Calculated properties

gaseous ZnCl2(thf), name: dichloro(tetrahydrofuran)zinc by G0W0@ωB97X-D3(BJ)//ωB97X-D3(BJ) (remark: not checked against measurements) => binding energy of occupied level 20 (counted from the highest, with levels of like energy grouped) 24.0 eV, binding energy of occupied level 21 (counted from the highest, with levels of like energy grouped) 24.5 eV, binding energy of occupied level 22 (counted from the highest, with levels of like energy grouped) 25.8 eV, binding energy of occupied level 23 (counted from the highest, with levels of like energy grouped) 33.3 eV
TiSi2 in Fddd, V randomly substituted for Ti, 11.9 per 100 lattice sites, or 36% of the Ti sites by DFT (PBEsol) => root-mean-square displacement of the atoms from their lattice sites 0.03 Å, largest principal strain against the perfect crystal at equal volume (in any cell, uncertain by up to 2 points) 0.4 %
hydroxylated anatase TiO2(001) at a terminal OH coverage of 4.7 nm⁻², N atom (in C4H13N2Si; bonded to 2 C and Si) of the adsorbed product of the step O-H* + SiH(NMe2)3 → O-SiH(NMe2)2* + HNMe2, coverage 0.78 per nm² by r2SCAN on r2SCAN+rVV10 geometries (remark: the real surface's full reconstruction is left out; the product may have lower forms) => Bader charge of N (ground state) -1.59 e, Bader charge of N (with the core hole, counting its charge) -1.34 e, adsorbate's gain of Bader electrons with the core hole (which overstates the charge transfer) 0.11
AlI2* → AlI* + I* on Al/Cu-terminated η2-CuAl(001) (axes b < c < a) by RPBE//rev-vdW-DF2 => activation barrier from the adsorbed reactant 0.17 eV